Formula & Case & Method & Remark & Result \\
\hline
otherwise H-covered Si(110) & reaction PH3(g) → PH2* + H* (dissociative adsorption; PH2 goes to the Si atom and H to the Ge atom) at two bonded surface atoms (bare Si and bare Ge), 1.25 nm² cell & HSE06-D3(BJ)//r²SCAN+rVV10 with a CCSD(T) cluster correction & r2SCAN+rVV10 missed its lab check on barriers & activation energy with respect to the adsorbed reactant 0.92 eV; relative energy of the transition state (zero = separated reactants) -0.16 eV; activation energy for the back reaction 1.90 eV \\
α-cristobalite SiO2(101) slab terminated by single silanols at a coverage of 4.9 nm⁻² & reaction O-H* + MoOCl4 → O-MoOCl3* + HCl, supercell area of 1.63 nm² & HSE06-D3(BJ)//r²SCAN+rVV10 & r2SCAN+rVV10 missed its lab check on barriers; a lower path may exist & energy barrier with respect to the adsorbed state 0.81 eV; ΔE_TS (vs. separated reactants) -0.19 eV \\
otherwise H-covered Si(001)-(2×1) with SB steps (rebonded) & reaction SiH3CH3(g) → SiH2CH3* + H* (dissociative adsorption) at the two atoms of the upper terrace's last dimer (bare Si and bare Si), surface supercell of 4.73 nm² & r²SCAN+rVV10 & this method missed its lab check on barriers & activation energy with respect to the adsorbed reactant 0.17 eV; relative energy of the transition state (zero = separated reactants) -0.16 eV; activation energy for the back reaction 2.13 eV; overall reaction barrier, maximum energy rise from any state to a subsequent state 0.17 eV \\
AlN(10-10), with one NH2 on each top Al and one H on each top N & reaction N-AlCl2* + N2H4 → N-AlCl(NHNH2)* + HCl (co-reactant's ligand exchange; following N-H* + AlCl3 → N-AlCl2* + HCl; the grafted Al is bonded to one N and two NH2 of the surface), 0.93 nm² cell & RPBE//r²SCAN+rVV10 & r2SCAN+rVV10 missed its lab check on barriers; a higher saddle may lie on the way & activation energy with respect to the adsorbed reactant 0.87 eV; relative energy of the transition state (zero = separated reactants) 0.88 eV; barrier for the back reaction out of an intermediate 0.62 eV; energetic span δE, max(E_j − E_i) with state j after state i, desorption included 1.38 eV \\
β-Si3N4(0001) surface with 6.0 NH2/nm² and 6.0 NH/nm² & reaction N-H* + SiH2(NEt2)2 → N-SiH(NEt2)2* + H2 (first ligand exchange), simulation cell of area 1.50 nm² & RPBE//r²SCAN+rVV10 & r2SCAN+rVV10 missed its lab check on barriers & ΔE‡ relative to the adsorbed reactants 1.74 eV; transition state energy E_TS referenced to the non-interacting reactants 2.30 eV; activation barrier for the reverse reaction, starting from the adsorbed products 1.78 eV; overall barrier height including desorption, max(E_j − E_i) over all states i and later states j 2.30 eV \\
amorphous Al2O3 surface bearing 7.2 OH groups per nm² & reaction Hf(NO3)4 → Hf(NO3)3* + NO3*, supercell area of 1.11 nm² & ωB97M-V//r²SCAN+rVV10 & r2SCAN+rVV10 missed its lab check on barriers; a lower path may exist; includes a surface proton's move; one patch of a glass that a learned potential made; other bonds change too; the slab has a lower form & energy barrier with respect to the adsorbed state 1.78 eV \\
hydroxylated β-Ga2O3(010), with 5.8 terminal OH and 5.8 bridging OH per nm² & reaction O-H* + SnBr4 → O-SnBr3* + HBr (first ligand exchange), 1.37 nm² cell & ωB97M-V//r²SCAN+rVV10 & r2SCAN+rVV10 missed its lab check on barriers; a higher saddle may lie on the way; a lower path may exist & activation energy with respect to the adsorbed reactant 1.55 eV; relative energy of the transition state (zero = separated reactants) -0.08 eV; barrier for the back reaction out of an intermediate 1.38 eV; energetic span δE, max(E_j − E_i) with state j after state i, desorption included 1.65 eV \\
bare TiN(100) & reaction CoCp(CO)2 → Co(CO)2* + C5H5* (CoCp(CO)2 = dicarbonyl(cyclopentadienyl)cobalt), 1.16 nm² cell & r²SCAN+rVV10 & this method missed its lab check on barriers; a higher saddle may lie on the way; a lower path may exist; the adsorbed molecule has a nearly broken bond; the saddle may be that of another motion & energy barrier with respect to the adsorbed state 1.26 eV \\